Calculated properties

When Sc2AlN3 (I4/mmm) is calculated with DFT (r2SCAN), the average volume per atom is 10.5 Å^3/atom.
When Mn₆InGaC₂ (Fm-3m, #225) is calculated with DFT-LDA, the net magnetization is 1.21 μ_B/atom.
We ran DFT (r2SCAN) on AlB₃N₃As (Cm, #8) and found that its formation enthalpy is -0.61 eV per atom.
We ran BEEF-vdW on Ti3Sn (Pm-3m) (+1.6% biaxial strain in the (001) plane) and found that its average volume per atom is 18.1 Å^3/atom.
When MgCdZnSe₃ (R3m, #160) (lattice fixed to that of MgCdZnS₃) is calculated with HISS, the calculated E_gap is 2.98 eV.
We ran rVV10 on TaWMo₂S₈ (P3m1, #156) (+0.5% (0001) biaxial strain) and found that its lowest ω_opt(Γ) (< 0 if imaginary) is 16.51 1/cm.
When SrNi₂Zn₃ (P6/mmm, #191) is calculated with PET-OMat-S (machine-learned potential), the single-crystal elastic constant C44 is 45.51 GPa, the Poisson's ratio (Voigt–Reuss–Hill average) is 0.298, the polycrystalline longitudinal sound velocity is 4.375 km/s, the transverse acoustic velocity v_T in polycrystalline form is 2.346 km/s and the Debye temperature from elastic constants is 303.9 K.
When ordered Ga₀.₄Al₀.₆N (Imm2, #44) is calculated with PBEsol+D3(BJ), the effective mass of electrons is 0.25 m_e.